First-principles data

K2TeO3 (space group No. 147) was studied in r²SCAN, where its electron effective mass m* equals 1.20 m₀.